First-principles data

r2SCAN+U run on terbium chromate(V) in I4_122 finished: mean electron effective mass = 4.10 m_e
DFT-HSE06 run on MgZn2TeO6 in C2/c finished: calculated band gap = 3.64 eV
DFT-r2SCAN run on MgZnSe2 in Pnma finished: r2SCAN gap without the coupling = 2.68 eV
r2SCAN+rVV10 run on C5H10CuO6 in P2_1 finished: elastic constant (C44) = 7.0 GPa, elastic constant (C55) = 12.0 GPa, elastic constant (C66) = 14.5 GPa, elastic constant (C15) = -1.0 GPa, elastic constant (C25) = 3.3 GPa, elastic constant (C35) = 5.4 GPa
r2SCAN+rVV10 shifted to the HSE06 gap run on LiTl2IrCl6 in P-3m1 finished: refractive index at long wavelengths = 2.04, electronic permittivity = 4.15, refractive index at 589 nm = 2.09, birefringence at long wavelengths = 0.030, birefringence at 589 nm = 0.034, Abbe number = 25
DFT-r2SCAN run on Sc3RhAg in Cmcm finished: mean Bader basin volume (Sc) = 13.7 Å³, mean Bader basin volume (Rh) = 29.0 Å³, mean Bader basin volume (Ag) = 25.7 Å³
r2SCAN+rVV10 run on thallium tetrachloroaluminate in Pnma finished: mean Bader basin volume (Tl) = 32.7 Å³, mean Bader basin volume (Al) = 4.5 Å³, mean Bader basin volume (Cl) = 32.9 Å³
DFT-r2SCAN run on US2O9 in P-1 finished: elastic constant (C44) = 15.8 GPa, elastic constant (C55) = 29.1 GPa, elastic constant (C66) = 13.4 GPa, elastic constant (C14) = -6.9 GPa, elastic constant (C15) = 5.8 GPa, elastic constant (C16) = -6.0 GPa